Computed values

Q: What does HSEsol give for Cd2 Mg1 O4 Zn1 (P3m1) (-3% (0001) biaxial strain)?
A: The calculated band gap is 1.24 eV.

Task: estimate the PET-OMAD-S+D3(BJ) (machine-learned potential) result for Ca4 I5 P1 (I4/mmm).
Answer: elastic constant C11 75.88 GPa, elastic constant C12 8.06 GPa, elastic constant C13 3.02 GPa, elastic constant C33 34.06 GPa and elastic constant C44 -4.11 GPa

Task: estimate the revTPSS result for Hf1 Si4 Ta1 (F222) (remark: doubtful: it includes the strain energy of another functional's geometry).
Answer: formation energy -0.63 eV per atom

Task: estimate the r2SCAN result for Cu4 N4 Sn1 (P-43m).
Answer: calculated band gap 0.00 eV